Computed values

crystal, system, functional, remark, "ΔE_a,app (covered − clean), with gas-phase reference states [eV]"
reaction Ir(EtCp)(chd)* → Ir(cyclo[CH2CHCHCHCHCH])(EtCp)* + H* on Ir(111) precovered with 5.0 O per nm², "1.61 nm² cell, chd: 1,3-cyclohexadiene", r2SCAN+rVV10//rev-vdW-DF2, the same calculation in rev-vdW-DF2 missed its lab check on clean surfaces' barriers, -0.14
"decomposition Mo((CH3)3CN)2(N(CH3)2)2(a) → Mo((CH3)3CN)2(N(CH3)2)(a) + N(CH3)2(a) on pre-covered Mo(321), 9.0 NH nm⁻²", 1.67 nm² of surface per periodic cell, rev-vdW-DF2, "this method missed its lab check on clean surfaces' barriers; the layer rearranges into a higher form than its reference, and a lower one may exist; the search may have missed a lower arrangement of the layer", 2.69
reaction Ru(C2H5)Cp(CO)2* → Ru(cyclo[CCHCHCHCH])(C2H5)(CO)2* + H* on Ru(10-15) precovered with 8.9 O per nm², 1.69 nm² of surface per periodic cell, optB88-vdW//rev-vdW-DF2, "the same calculation in rev-vdW-DF2 missed its lab check on clean surfaces' barriers; the layer has a lower arrangement that the search missed; the layer rearranges into a higher form than its reference, and a lower one may exist; the search may have missed a lower arrangement of the layer; it binds differently on the clean surface", 1.68
reaction AlH(CH3)2* → AlH(CH3)* + CH3* on Al-terminated RuAl(100) precovered with 1.9 dmbd per nm², "1.61 nm² cell, dmbd: 2,3-dimethylbutadiene", RPBE//rev-vdW-DF2, the clean surface's cell may differ in width, 0.78